Simulation summary

Formula  Space group  Case  Functional  Heat of formation [eV per atom]  experiment
NiAs-type TiAs  -  -  r²SCAN  -1.05  -
YPb₂SbO₆  C2/c  -  HSE06  -1.87  -
La₂Si₂O₇  C2/m  -  r²SCAN  -3.43  -
MnPd2  Pnma  -  r²SCAN  -0.45  -
scheelite-type BaMoO4  I41/a  -  HSE06  -2.58  formation enthalpy = -2.702 eV/atom (298 K)
V₃PrBa₂O₁₁  P2₁/c  -  r2SCAN+U  -3.02  -
Pb₃SiO₈  Immm  -  r²SCAN  -1.29  -
Y₄N₃  R3̄m  -  r2SCAN+rVV10  -1.72  -
Y₈Ge₅Sb  I4̄  -  r²SCAN  -1.04  -
pekovite (SrSi₂B₂O₈)  -  -  r²SCAN  -3.00  -
Ti₂ScN₃  P3̄m1  -  r²SCAN  -2.02  -
Ba2Cu2ThS5  C2/m  -  r²SCAN  -1.82  -
Tl2Sb3Te6  C2/m  -  r2SCAN+rVV10  -0.17  -
ZnAuMg  Pnma  -  r²SCAN  -0.42  -
Ho₅SiSe₅  C2/m  -  r²SCAN  -1.97  -
Sn₂Bi₂S₅  Pnma  -  rev-vdW-DF2  -0.45  -
YF₃  Pm3̄m  -  r²SCAN  -4.38  YF3 (Pnma): formation enthalpy = -1718.8 kJ/mol, or -4.4535 eV/atom (298 K)
hexagonal close-packed V  -  -  r²SCAN  0.27  -
Ti5Tl  Cmmm  -  r²SCAN  -0.04  -
IrZr  Cmcm  nonmagnetic calculation  r²SCAN  -0.94  -
SiTe₂  P3̄m1  -  vdW-DF-cx  0.03  -
Be₂MgN₂  P3̄m1  -  r2SCAN+rVV10  -1.26  -
NaSc3Se4  R-3m  -  r²SCAN  -1.83  -
Co₂Fe₂Ge  R3̄m  -  r²SCAN  -0.13  -
Ba3RhZn2  Pnma  -  r²SCAN  -0.27  -
SnZnF₄  P1̄  -  HSE06  -2.36  -
tetragonal As₂O₅  -  -  r2SCAN+rVV10  -1.26  As2O5 (amorphous): formation enthalpy = -925 kJ/mol (298.15 K)
Sc₂SiTe  R3̄m  -  r2SCAN+rVV10  -1.09  -
RhAs₂O₆  P4₂/mnm  -  r²SCAN  -1.04  -
VZn₂BiO₆  P1̄  -  r2SCAN+rVV10  -1.96  -
SnTi₃O₈  P2  -  HSE06  -2.79  -
ordered Mg₀.₂Zn₀.₈Ag  P4/mmm  -  r²SCAN  -0.07  -